According to PBEsol (partly with r2SCAN force constants) + T-matrix and Boltzmann transport, rhenium on the carbon site (Re_C) in 4H-SiC (polytype 4H, site C(k), defect charge +3, Re off-site after relaxation, defect density 1e20 cm^-3, scattering by free carriers excluded, temperature 300 K, relaxation-time approx.) (remark: the same calculation in r2SCAN missed its lab check on dopants that give free carriers; the defect's scattering is probably a little low; from a small supercell, whose images affect the defect strongly) has a frequency below which phonons carry 50% of the heat of 2.0 THz and a phonon mean free path Λ corresponding to a normalized cumulative thermal conductivity of 50% of 730 nm. At the r2SCAN + T-matrix and Boltzmann transport level, interstitial silicon (Si_i) in ZnInGaO4 (R3m, #160) (modeled as ordered, q = +4 defects at 1E20/cm³, 300 K, single-mode relaxation-time approximation, no phonon scattering by electrons or holes) (remark: this method missed its lab check on dopants that give free carriers; the defect's scattering is probably a little low; the real, disordered material conducts heat much less well; rough, as an atom is too loosely held to be harmonic; its structure depends on the supercell's size) shows a frequency below which phonons carry 50% of the heat of 2.1 THz and a phonon mean free path Λ corresponding to a normalized cumulative thermal conductivity of 50% of 34 nm. At the HSE06 (partly with r2SCAN force constants) + T-matrix and Boltzmann transport level, nickel on the gallium site (Ni_Ga) in wurtzite GaN (P6_3mc, #186) (charge state -1, 2 unpaired electrons, free-carrier scattering neglected, defect concentration 1 × 10²⁰ cm⁻³, T = 300 K, RTA) (remark: the same calculation in r2SCAN missed its lab check on dopants that give free carriers; the defect's scattering is probably a little low; leaves out scattering by the defect's spin or reorientation; from a small supercell, whose images affect the defect strongly) shows a frequency below which phonons carry 50% of the heat of 2.7 THz and a phonon mean free path Λ corresponding to a normalized cumulative thermal conductivity of 50% of 230 nm. According to HSE06 (partly with r2SCAN force constants) + T-matrix and Boltzmann transport, iron on the gallium site (Fe_Ga) in corundum-type Ga2O3 (charge state +2, 3 unpaired electrons, free-carrier scattering neglected, defect concentration 1 × 10²⁰ cm⁻³, T = 300 K, RTA) (remark: the same calculation in r2SCAN missed its lab check on dopants that give free carriers; the defect's scattering is probably a little low; leaves out scattering by the defect's spin or reorientation) has a frequency below which phonons carry 50% of the heat of 2.5 THz and a phonon mean free path Λ corresponding to a normalized cumulative thermal conductivity of 50% of 58 nm. At the HSE06 (partly with r2SCAN force constants) + T-matrix and Boltzmann transport level, S on O's site in rutile SnO2 (P42/mnm) (neutral, 1e20 defects/cm³, 300 K, relaxation-time approximation) (remark: the same calculation in r2SCAN missed its lab check) shows a frequency below which phonons carry 50% of the heat of 2.6 THz and a phonon mean free path Λ corresponding to a normalized cumulative thermal conductivity of 50% of 78 nm.